{"compound": "V_O–NH complex near the a-SiO2/β-Ga2O3(-201) interface", "system": "depth 1.0 Å in β-Ga2O3 (from interface 1)", "method": "HSE06 hybrid DFT", "remark": "one site in one model; the passivant doesn't stay bonded at the defect", "spin-only total magnetic moment of the supercell, charge state +1 [Bohr magnetons]": 1, "largest Hirshfeld atomic magnetic moment, on N, in charge state +1 [Bohr magnetons]": 0.80}
{"compound": "hafnon (hafnium(IV) silicate)", "system": "fluorine–aluminum complex (F_O–Al_Si), charge -1, spin 1/2, about Cs symmetry, nucleus: Al with 3 O at 1.70 Å and 1 F at 1.74 Å, part of the defect, 3.84 Å from the atom with the most spin", "method": "HSE06 hybrid DFT", "remark": "this charge is never the stable one; the isotropic part lacks core polarization", "²⁷Al isotropic hyperfine coupling constant [MHz]": 0.01, "axial part b of the aluminum-27 hyperfine interaction (A∥ = A_iso + 2b) [MHz]": 0.25}
{"compound": "bare Mo(110)", "system": "Ru atom (bonded to 6 C, and to 4 Mo of the surface) of intact adsorbed RuCp2, coverage 0.89 per nm²", "method": "r2SCAN ΔSCF on r2SCAN+rVV10 geometries", "remark": "not checked against measurements; partly dissociated, with a bond stretched by over 18%; less sure for a transition metal in a compound", "core-level Ru 3d5/2 binding-energy shift (relative to Ru bonded to 10 C in gaseous RuCp2, after adding the adsorbate-free surface's work function) [eV]": -1.37, "initial-state part of the Ru 3d5/2 shift (relative to Ru bonded to 10 C in gaseous RuCp2, after adding the adsorbate-free surface's work function) [eV]": 1.77, "final-state (screening) part of the Ru 3d5/2 shift (relative to Ru bonded to 10 C in gaseous RuCp2, after adding the adsorbate-free surface's work function) [eV]": -3.14}
{"compound": "intermediate in the insertion NiCl2(g) + SiF2(g) → Ni(SiClF2)Cl(g)", "system": "on the triplet surface, with both reactant-side and product-side bonds", "method": "ωB97M-V//ωB97X-D3(BJ)", "remark": "not checked against measurements", "H − H(separated reactants) at 298 K [kJ mol⁻¹]": -91.5}